Computed values

compound; symmetry; system; theory; remark; result
silicon; -; C_Si–Cu_i pair, net spin 1 μB at charge 0 and 0 μB at charge -1, in a metastable form at charge 0; DD-r2SCAN; "one charge is never the lowest (negative U); the pair isn't bound at some charges"; "acceptor level (−/0) above Ev 0.76 eV; acceptor level (−/0) below Ec 0.39 eV"
A-lanthanum oxide; -; Er_La; DD-RSH-CAM; "r2SCAN misplaces the host's 4f levels; the carriers may be the host's own; a charge may not be stable; the host's gap may be too wide"; "transition level (0/2+) above Ev 1.76 eV; transition level (0/2+) below Ec 4.52 eV"
a-SiCN:H with 21 at.% H (modeled as Si46N32C26H28); -; reaction Si-N + NH3 → Si-NH2 + H-N of one molecule with one Si-N bond, at one 1.81 Å bond picked as typical, with the attacked Si bonded to 3 N and 1 C, and the leaving N to 3 Si at angles of 113° and 121° to the bond, at the transition state; r2SCAN+rVV10; "the glass is a bond-switching model; other bonds change too; the search may have missed a lower form"; "Bader charge on Si at the site of attack 2.93 e; Bader charge q(N) of the leaving atom -2.00 e; partial charge (Bader) on the molecule's N -1.46 e; atoms-in-molecules (AIM) net charge of the transferred hydrogen 0.47 e"
bond scission in a free RuCl2(OH) molecule to form RuCl2 and OH; -; -; CCSD(T)//ωB97X-D3(BJ); "not checked against measurements; a ground state's spin is unsure"; 0 K bond dissociation energy 2.45 eV
neutral Be atom interacting with a neutral Bi atom in vacuum; -; lowest electronic state found, relative to the separate atoms; scalar-relativistic LDA; "not checked against measurements; lacks spin-orbit coupling, which matters here"; "energy relative to the separated atoms at R = 1.4 Å 10.00 eV; energy relative to the separated atoms at R = 1.5 Å 6.173 eV; energy relative to the separated atoms at R = 1.6 Å 3.404 eV; energy relative to the separated atoms at R = 1.8 Å 0.192 eV; energy relative to the separated atoms at R = 2 Å -1.152 eV; energy relative to the separated atoms at R = 2.2 Å -1.519 eV"
the reaction AlH3F* → AlH3* + F* on Al-terminated Al3Ti(110); -; -; harmonic transition-state theory on optB88-vdW//rev-vdW-DF2; the same calculation in rev-vdW-DF2 missed its lab check on barriers; "log10 of the forward rate constant in s⁻¹ at 200 °C 8.6; log10 of the forward rate constant in s⁻¹ at 300 °C 9.4; log10 of the forward rate constant in s⁻¹ at 400 °C 9.9; log10 of the reverse reaction rate per site in s⁻¹ at unit coverages and 300 °C 11.4"
amorphous Al2O3 with an amorphous ZrO2 overlayer; -; "Zr atom (bonded to 6 O at 2.00 to 2.30 Å; 2.5 Å from the defect's centre; 5.0 Å into the amorphous ZrO2 from the interface) at an O vacancy (charge +2; 3.1 Å into the amorphous ZrO2 from the interface) in a stack"; PBEsol ΔSCF on HSE06 geometries; "atoms' shifts narrowly missed their lab check; one small model of the interface; includes a wider rearrangement of the stack"; "Zr 3d core-level shift relative to the same atom in the defect-free structure 0.25 eV; initial-state component of the Zr 3d CLS vs. the same atom in the defect-free cell 0.30 eV; final-state relaxation contribution to the Zr 3d BE shift vs. the same atom with no defect -0.05 eV"
isolated Cu adatom on Pd(100); -; -; PBEsol; the same calculation in r2SCAN+rVV10 missed its lab check on metal adatoms; adatom adsorption energy, E_ads = E(slab+atom) − E(slab) − E(atom) -3.778 eV
aluminum nitride; -; Ge_Al–O_N pair, charge 0, atom: Ge with 3 N at 1.99 Å, part of the defect; HSE06 ΔSCF on r2SCAN geometries; such values missed their lab check; Ge 2p binding energy minus that of germanium substituting for aluminum in charge state +1 -2.10 eV
CsCl-type RhAl(110) + 15.9 O/nm² (random deposition, annealed); -; mean of 2 samples, 100 Å² surface cell; LAK + Boltzmann transport; "the same calculation in r2SCAN missed its lab check on pure metals; a wider cell would probably scatter more"; "drift-momentum loss fraction 1 − p on electron scattering (specular = 0) 0.453; one surface's contribution to (ρ − ρ0)d in a thick film, averaged over all current directions 13.26 μΩ cm nm; surface-scattering contribution to the resistivity–thickness product per surface, thick-film limit, current along [001] 15.17 μΩ cm nm; surface-scattering contribution to the resistivity–thickness product per surface, thick-film limit, current along [1-10] 11.55 μΩ cm nm"
a shorted capacitor of polar (Pca21) ZrO2 (111) between Ru(0001) electrodes; -; 6 cation planes thick, hcp Ru strained to fit the film, abrupt single-domain model, polarization counted from cubic fluorite, polarized from bottom to top, with one O vacancy in the outermost layer at the top interface, one per 46 Å², neutral cell; LDA on r2SCAN+rVV10 geometries; not checked against measurements; defect formation energy of the vacancy (chemical potential from O2 at 0 K, no correction applied) 4.18 eV
α-cristobalite SiO2(101) with 4.9 single silanols per nm²; -; "reaction O-SiMe3* + SiH2(NEt2)2 → O-SiH2(NEt2)* + SiMe3(NEt2) (inhibitor's displacement; following O-H* + SiMe3(NMe2) → O-SiMe3* + HNMe2; the grafted Si is bonded to one O of the surface), 1.63 nm² cell"; RPBE//r2SCAN+rVV10; "not checked against measurements; a higher saddle may lie on the way"; "barrier height referenced to the adsorbed state 2.92 eV; ETS − E(separated reactants) 3.42 eV; backward barrier from the adsorbed products 2.88 eV; overall activation energy, largest rise from any state to a later one, with desorption included 3.42 eV"
Al-doped wurtzite Ga0.75Sc0.25N with Al on 50% of cation sites; -; stress-free, one quasi-random Al24Sc12Ga12N48 cell, single domain; r2SCAN+rVV10; -; "frozen-ion piezoelectric constant e33 -0.64 C/m²; e33^int 2.64 C/m²; unrelaxed-ion elastic constant C33 388 GPa"
monoclinic (P21/c) HfO2 with La on 6.25% of the cation sites and compensating vacancies on 1.56% of the O sites; -; clamped to the polar phase's (001) plane at +1% biaxial strain, in its own lowest orientation, one quasi-random Hf30La2O63 cell; r2SCAN+rVV10; -; "effective coordination number of lanthanum 6.1; average bond length of La 2.366 Å; effective coordination number of hafnium 6.6; average bond length of Hf 2.134 Å; effective coordination number of oxygen 3.4; average bond length of O 2.140 Å"
GaSb; F-43m; Te on Sb's site at the coherent twin boundary on (111), a rotation twin, charge +1; HSE06 on r2SCAN geometries; not checked against measurements; dopant segregation energy at the site closest to the fault plane, taken from the side of the polar fault with the lower dopant energy, negative values meaning segregation is favored -0.017 eV
zincblende Ga0.75Sc0.25N with 16.7% La cation substitution; -; stress-free, one quasi-random Ga28Sc12La8N48 cell; r²SCAN; not checked against measurements; unit-cell dimension a 4.759 Å